Ir3Co (#194)
functional: r2SCAN
quadrupole coupling size (Ir): 31.8 MHz
highest NQR line (Ir): 16.4 MHz

diamond-cubic Ge (#227), Ba_Ge center
functional: HSE06
remark: further charges may be stable
transition level above valence band (0/-1): 0.30 eV
transition level below conduction band (0/-1): 0.47 eV
transition level above valence band (-1/-2): 0.43 eV
transition level below conduction band (-1/-2): 0.33 eV

GdAuSe2 (P-421m)
functional: r2SCAN
field gradient Vzz (Au): 10.3 ×10²¹ V/m²
field gradient's asymmetry (Au): 0.00

Ga4Cu3IrCa2 (#115)
functional: r2SCAN
quadrupole coupling size (Ir): 98.0 MHz
highest NQR line (Ir): 49.0 MHz